(010) CoNiPt surface [Imm2, #44], 5.4 Å film; PBEsol; electron work function: 5.02 eV